tetragonal Pt2Si in #139, freestanding 1.32 nm thick membrane with (101) surface orientation, made, atomic layers: 12, termination: Pt on Si (both surfaces), as-cut outer layer spacing: 0.82 Å, temperature: 300 K, current direction: [010], projection: atomic spheres by DFT-r2SCAN → share of the ballistic conductance (layer 1 from the top, Pt) 12.7 %, share of the ballistic conductance (layer 2 from the top, Si) 2.1 %, share of the ballistic conductance (layer 3 from the top, Pt) 11.2 %, share of the ballistic conductance (layer 4 from the top, Pt) 10.7 %, share of the ballistic conductance (layer 5 from the top, Si) 2.1 %, share of the ballistic conductance (layer 6 from the top, Pt) 11.1 %
TiSi2 in Fddd, free-standing 1.57 nm diameter [100] nanowire, with a the shortest axis and c the longest, 66 atoms per repeat, as Ti22Si44, 300 K, current along the wire, by projection on atomic spheres by DFT-r2SCAN (remark: partly reconstructed from the ideal cut) → share of the ballistic conductance (on the undercoordinated atoms) 63.0 %